Within r²SCAN+rVV10//rev-vdW-DF2, adsorbed CH$_{3}$N(CH$_{2}$)CH$_{3}$ on Al-terminated Al$_{3}$Ti(110) (remark: the same calculation in rev-vdW-DF2 missed its lab check) is found to have a formation energy (against CH4(g), NH3(g) and H2(g)) of 2.33 eV.
an interstitial N$_{2}$ molecule in amorphous In-Ga-Zn oxide (In:Ga:Zn = 2:3:1) (at a site beside a void where it rests at charge 0 as an N2 molecule, with N bonded to no metal, and N bonded to no metal, Fermi level at the conduction band minimum, against N2 gas) was studied in DD-PBE0 (remark: a learned potential made the glass; not checked against measurements; without dispersion; one site in one model), where its formation energy (charge 0) equals 1.46 eV.
a substitutional chlorine impurity (Cl_O) in amorphous In-Ga-Zn-O of composition In:Ga:Zn = 2:2:1 (at an O site originally bonded to In at 2.12 Å, Zn at 2.13 Å, In at 2.19 Å, In at 2.25 Å, Fermi level at the conduction band minimum, against ½Cl2 and ½O2) was studied in DD-PBE0 (remark: a learned potential made the glass; not checked against measurements; one site in one model; includes a lasting rearrangement of the glass), where its formation energy (charge -1) equals 3.07 eV.
Within r2SCAN, O vacancy near the amorphous Al$_{2}$O$_{3}$/amorphous SiO$_{2}$ interface (5.9 Å into the amorphous SiO2 from interface 1, at a site bonded to 2 Si, Fermi level at the VBM of amorphous Al2O3, against O2 molecules) (remark: one site in one model; not checked against measurements) is found to have a formation energy (charge 0) of 6.49 eV.
Si$_{2}$ on the Si-terminated IrSi(011) surface (axes b < a < c) was studied in rev-vdW-DF2 (remark: this method missed its lab check), where its formation energy (against SiH4(g) and H2(g)) equals -1.21 eV.
SiHN(C(CH$_{3}$)(NCH(CH$_{3}$)$_{2}$))(CH(CH$_{3}$)$_{2}$) on the Co/Si-terminated CoSi$_{2}$(110) surface was studied in RPBE//rev-vdW-DF2 (remark: the same calculation in rev-vdW-DF2 missed its lab check), where its formation energy (against CH4(g), NH3(g), SiH4(g) and H2(g)) equals 8.66 eV.
a substitutional chlorine impurity (Cl_O) in amorphous In-Ga-Zn-O of composition In:Ga:Zn = 4:1:1 (at an O site originally bonded to Zn at 1.96 Å, In at 2.09 Å, In at 2.14 Å, In at 2.20 Å, Fermi level at the conduction band minimum, against ½Cl2 and ½O2) was studied in HISS (remark: a learned potential made the glass; not checked against measurements; one site in one model; the ion has left its site, so it's more like an interstitial near a neutral vacancy; includes a lasting rearrangement of the glass), where its formation energy (charge -1) equals 3.16 eV.
Within RPBE//rev-vdW-DF2, hydrogen adatom on N(CH$_{3}$)$_{2}$-precovered molybdenum (110) (2.7 × 10¹⁴ N(CH$_{3}$)$_{2}$ per cm²) (1.12 nm² cell) (remark: the same calculation in rev-vdW-DF2 missed its lab check on clean surfaces) is found to have a formation energy (against H2(g)) of -0.63 eV and a change in adsorption energy from the clean surface (positive if weaker) of -0.05 eV.
Within r²SCAN+rVV10//rev-vdW-DF2, W(CH$_{3}$)$_{2}$ on Si-terminated tetragonal WSi$_{2}$(112) (remark: the same calculation in rev-vdW-DF2 missed its lab check; some starts fell apart, so it may be short-lived) is found to have a formation energy (against W(s), CH4(g) and H2(g)) of 0.96 eV.
F on O's site in amorphous In-Ga-Zn oxide (In:Ga:Zn = 1:1:2) (at an O site originally bonded to Ga at 1.83 Å, Zn at 1.95 Å, Zn at 1.97 Å, Zn at 2.05 Å, Fermi level at the conduction band minimum, against ½F2 and ½O2) was studied in r2SCAN (remark: a learned potential made the glass; not checked against measurements; one site in one model), where its formation energy (charge +1) equals -0.60 eV and its formation energy (charge -1) equals 1.10 eV.
Within rev-vdW-DF2, adsorbed CH$_{2}$CC on Co(0001) (remark: this method missed its lab check) is found to have a formation energy (against CH4(g) and H2(g)) of 3.59 eV.
Within r²SCAN+rVV10//rev-vdW-DF2, CH$_{3}$CNHCH$_{2}$* on the Ni-terminated δ-Ni$_{2}$Si(100) surface (axes b < a < c) (remark: the same calculation in rev-vdW-DF2 missed its lab check) is found to have a formation energy (against CH4(g), NH3(g) and H2(g)) of 2.94 eV.
IrCp(CO) adsorbed on Ir(111) was studied in r²SCAN+rVV10//rev-vdW-DF2 (remark: the same calculation in rev-vdW-DF2 missed its lab check), where its formation energy (against Ir(s), CH4(g), H2O(g) and H2(g)) equals 6.47 eV.
O_i defect in amorphous In-Zn oxide, cation ratio In:Zn = 1:2 (at a site where it rests at charge 0 as a peroxide ion, with O bonded to Zn at 1.99 Å, In at 2.13 Å, Zn at 2.45 Å, and O bonded to Zn at 2.08 Å, In at 2.30 Å, In at 2.31 Å, Fermi level at the conduction band minimum, against ½O2) was studied in HSE06 (remark: a learned potential made the glass; not checked against measurements, and a related check on crystals missed; one site in one model; includes a lasting rearrangement of the glass), where its formation energy (charge -2) equals -0.74 eV.
H_ad on the Si/Ti-terminated (0001) facet of Ti$_{5}$Si$_{3}$ was studied in RPBE//rev-vdW-DF2 (remark: the same calculation in rev-vdW-DF2 missed its lab check; its magnetic state may differ from rev-vdW-DF2's; the program warned about an electronic state), where its formation energy (against H2(g)) equals -1.17 eV.
Within DD-PBE0, an interstitial N$_{2}$ molecule in amorphous In-Ga-Zn oxide (In:Ga:Zn = 3:1:1) (at a site beside a void where it rests at charge 0 as an N2 molecule, with N bonded to no metal, and N bonded to no metal, Fermi level at the conduction band minimum, against N2 gas) (remark: a learned potential made the glass; not checked against measurements; without dispersion; one site in one model) is found to have a formation energy (charge 0) of 1.02 eV.